(100) cleavage with H occupying interstitial sites on the fracture plane in Ir in Fm-3m (27.08 H atoms/nm² (2 per primitive in-plane cell), charge-neutral supercell, cleaved between atomic layers 1.92 Å apart) was studied in r2SCAN meta-GGA (remark: not checked against measurements; the guests by themselves already part the crystal), where its change in the work of rigid separation from the pure host value, per hydrogen atom equals -1.52 eV, its peak tensile stress in unrelaxed cleavage equals 0.81 GPa and its relative change in cohesive strength (peak traction) vs. the pure crystal equals -98.3 %.
Cl_C at the C core of the Frank partial bounding an intrinsic stacking fault in SiC in P63mc (4H polytype, b = 1/4[0001], u = ⟨11-20⟩, stacking-fault plane (0001), lowest-energy core model found, linear defect density 1 per 12.3 Å) was studied in r2SCAN meta-GGA (remark: this method missed its lab check in Si), where its E_b to the dislocation (E_b > 0 attractive), E_F − E_VBM = 0.57 eV equals 1.68 eV and its E_b to the dislocation (E_b > 0 attractive), E_F − E_VBM = 1.74 eV equals 4.64 eV.
Within rev-vdW-DF2, gaseous CuC10H21N2, the monomer of Cu2(C10H21N2)2 (C10H21N2 has SMILES CCC(C)N=C(C)[N-]C(C)CC) (from the crystal structure (C2/c, Z = 2, primitive cell), disordered in reality, modelled as ordered) is found to have a lowest harmonic vibrational frequency of 12 cm^-1.
Within ωB97M-V//ωB97X-D3(BJ), the gas-phase dissociation Ir(iPr-amd)(C2H4)⁺ → Ir(iPr-amd)⁺ + C2H4 (iPr-amd: N,N'-diisopropylacetamidinato) (remark: not checked against measurements) is found to have an energy of dissociation at 0 K of 2.28 eV.
the transition state of the gas-phase reaction MoH2Cp2 + SiH(NH2)3 → MoH3Cp + Si(NH2)3(cyclo[CHCHCHCHCH]) (singlet path; second reactant: a molecular model of a hydride on nitride; surface modeled: silicon nitride) was studied in ωB97X-D3(BJ) (remark: another of the model's groups binds in the highest saddle, which may lie too low), where its d(Mo–C) of the breaking bond equals 2.39 Å, its order of the breaking molybdenum-carbon bond from Mayer analysis equals 0.42, its d(Si–H) of the breaking bond equals 1.63 Å, its order of the breaking silicon-hydrogen bond from Mayer analysis equals 0.49, its forming Mo–H bond length equals 1.79 Å and its Mayer bond order (MBO) of the Mo–H bond being formed equals 0.43.
Al substituting for S in free-standing monolayer 1T-HfS2 was studied in dielectric-dependent range-separated hybrid r2SCAN (remark: such values missed their lab check), where its (+/2+) thermodynamic transition level above the valence band edge equals 1.95 eV, its (+/2+) thermodynamic transition level below the conduction band edge equals 1.11 eV and its vacuum-referenced (+2/+1) charge transition level equals -5.55 eV.
The reaction Zr-O + HCl → Zr-Cl + H-O of one molecule with one Zr-O bond in vitreous Zr2Al2O7 (for a single typical 2.17 Å bond, target Zr 8-fold coordinated by O, leaving O attached to 1 Al and 2 Zr at 97° and 112° to the bond) was studied in PBE0-D3(BJ) on r2SCAN+rVV10 geometries (remark: a learned potential made the glass), where its computed band gap at Γ of the host cell before the molecule is added equals 6.10 eV.
Within r2SCAN meta-GGA, an O atom (bonded to 1 Ga and 3 Zn; 3.18 Å from the defect) at an O vacancy with one H 4.2 Å away (charge -1; as H on metal; the missing O was bonded to 1 In and 3 Zn; the metals nearest to the vacant site are Ga at 1.5 Å, In at 1.8 Å, Zn at 2.5 Å, Zn at 2.6 Å and Zn at 3.3 Å) in a-In–Ga–Zn–O with cation ratio In:Ga:Zn = 1:1:4 (remark: not checked against measurements; a learned potential made the glass; metals trap two of the electrons, and in HSE06 such forms are almost never as stable as charge +1; without the cell's charged background, about 0.2 eV higher per unit of positive charge; with the core hole its sign may differ) is found to have an O 1s binding energy shift in the initial-state approximation, relative to the O mean in the pristine film of -0.29 eV and an O 1s BE shift (initial state only, same atom, defective minus pristine) of 0.01 eV.